Computed values

According to r2SCAN, dysprosium orthogallate (space group Pnma) has an elastic stiffness constant C11 of 318 GPa, an elastic stiffness constant C12 of 156 GPa, an elastic stiffness constant C13 of 148 GPa, an elastic stiffness constant C22 of 303 GPa, an elastic stiffness constant C23 of 143 GPa and an elastic stiffness constant C33 of 327 GPa. At the r2SCAN level, CoAgAl2 (space group P4/mmm) shows a Co 3d PDOS per atom integrated over occupied states of 8.1, a normalized first moment of the occupied Co 3d projected density of states about E_F of -2.11 eV, an Ag 4d PDOS per atom integrated over occupied states of 9.7, a normalized first moment of the occupied Ag 4d projected density of states about E_F of -6.00 eV, an Al 3p PDOS per atom integrated over occupied states of 2.4 and a normalized first moment of the occupied Al 3p projected density of states about E_F of -4.38 eV.